Computed values

[DFT-LDA] CoSiTa4 in I422: density of states within about 0.2 eV of the Fermi level = 0.883 states/eV per atom
[GGA-PBEsol] BaTe2Y in R-3m: density of states within about 0.2 eV of the Fermi level = 0.445 states/eV per atom, mean Fermi velocity = 5.842 10⁵ m/s, shear modulus (Hill average) = 25.65 GPa, Young's modulus (Hill average) = 65.34 GPa, elastic constant C11 = 78.61 GPa, elastic constant C12 = 23.40 GPa
[WC] GeNiPtSi in Pmm2, pressurized to 7.5 GPa: density of states within about 0.2 eV of the Fermi level = 0.238 states/eV per atom, mean Fermi velocity = 6.262 10⁵ m/s
[LDA+SOC] Co4SnZr in F-43m: density of states within about 0.2 eV of the Fermi level = 1.571 states/eV per atom, largest spin moment on one atom = 0.722 μB, largest orbital moment on one atom, in size = 0.059 μB
[optPBE-vdW] BaCuGa3 in I4mm: density of states within about 0.2 eV of the Fermi level = 0.431 states/eV per atom
[GGA-PBEsol] HfMoZnZr in P4mm: density of states within about 0.2 eV of the Fermi level = 0.865 states/eV per atom, mean Fermi velocity = 3.765 10⁵ m/s, shear modulus (Hill average) = 44.00 GPa, Young's modulus (Hill average) = 118.8 GPa, elastic constant C11 = 212.8 GPa, elastic constant C12 = 115.2 GPa
[GGA-PBEsol] CuW4 in I4/m (remark: doubtful: the average over energy may be far from the value at the Fermi level itself, and can even change the other way): density of states within about 0.2 eV of the Fermi level = 0.717 states/eV per atom
[SCAN] Bi3Sb2Se in P-3m1: density of states within about 0.2 eV of the Fermi level = 0.597 states/eV per atom
[GGA-PBEsol] InNiTiZn in F-43m: density of states within about 0.2 eV of the Fermi level = 0.528 states/eV per atom, mean Fermi velocity = 3.834 10⁵ m/s, shear modulus (Hill average) = 39.75 GPa, Young's modulus (Hill average) = 108.6 GPa, elastic constant C11 = 158.1 GPa, elastic constant C12 = 124.5 GPa
[GGA-PBEsol] AuCu in P-6m2: density of states within about 0.2 eV of the Fermi level = 0.316 states/eV per atom, mean Fermi velocity = 10.83 10⁵ m/s, Drude plasma energy (mean over directions) = 8.324 eV, Drude plasma energy (in the basal plane) = 8.244 eV, Drude plasma energy (along c) = 8.483 eV, resistivity times mean free path, ρλ (mean over directions) = 7.957 10⁻¹⁶ Ω m²
[GGA-PBEsol] GaNbNi4 in C2/m, -2% isotropic strain within the (010) plane: density of states within about 0.2 eV of the Fermi level = 0.577 states/eV per atom, energy relative to the unstrained cell = 5.567 meV/atom, mean in-plane stress, positive in tension = -4.005 GPa
[r2SCAN+rVV10] LaCuSi3 in I4mm: density of states within about 0.2 eV of the Fermi level = 0.378 states/eV per atom
[r2SCAN+SOC] C4HfNbTa2 in Pmm2, keeping the HfTa2VC4 lattice: density of states within about 0.2 eV of the Fermi level = 0.300 states/eV per atom
[r²SCAN] BiGaInN in P3m1: density of states within about 0.2 eV of the Fermi level = 0.201 states/eV per atom
[r2SCAN+SOC] RhW in Pmma, -1.2% isotropic strain within the (010) plane: density of states within about 0.2 eV of the Fermi level = 0.680 states/eV per atom, mean Fermi velocity = 5.192 10⁵ m/s, mean in-plane stress, positive in tension = -8.302 GPa
[GGA-PBEsol] La2ZnSi in Fm-3m: density of states within about 0.2 eV of the Fermi level = 0.667 states/eV per atom, mean Fermi velocity = 3.684 10⁵ m/s, shear modulus (Hill average) = 28.31 GPa, Young's modulus (Hill average) = 73.77 GPa, elastic constant C11 = 85.49 GPa, elastic constant C12 = 50.86 GPa
[GGA-PBEsol] EuC2 in I4/mmm, +3% biaxial strain in the (001) plane (remark: doubtful: the average over energy may be far from the value at the Fermi level itself, and can even change the other way): density of states within about 0.2 eV of the Fermi level = 2.503 states/eV per atom, mean Fermi velocity = 0.580 10⁵ m/s, spin polarisation near the Fermi level = 95.18 %
[HSE] CrMnNb2 in Fm-3m: density of states within about 0.2 eV of the Fermi level = 0.697 states/eV per atom, mean Fermi velocity = 4.848 10⁵ m/s
[WC] AlN2Ti7 in Fm-3m: density of states within about 0.2 eV of the Fermi level = 1.019 states/eV per atom
[GGA-PBEsol] F3RbTa in Pm-3m, -2.25% isotropic strain within the (001) plane: density of states within about 0.2 eV of the Fermi level = 0.994 states/eV per atom, mean in-plane stress, positive in tension = -3.321 GPa
[rev-vdW-DF2] SrCu4In in F-43m, on the lattice of CaCu4In: density of states within about 0.2 eV of the Fermi level = 0.443 states/eV per atom
[HISS] InPd6Zr in P4/mmm: density of states within about 0.2 eV of the Fermi level = 0.153 states/eV per atom
[r²SCAN] NaCl-type AsIn, [110] axis strained uniaxially by -3%: density of states within about 0.2 eV of the Fermi level = 0.522 states/eV per atom, mean Fermi velocity = 7.910 10⁵ m/s, uniaxial stress, positive in tension = -2.735 GPa
[optB88-vdW] CuMn2MoO6 in R3: density of states within about 0.2 eV of the Fermi level = 0.451 states/eV per atom, spin polarisation near the Fermi level = -62.16 %, largest spin moment on one atom = 3.873 μB